Ca2AuGaSe4 (I-42m)
functional: PET-MAD-S 1.6 (machine-learned potential)
lowest zone-centre optic mode frequency (negative when imaginary): -41.71 cm-1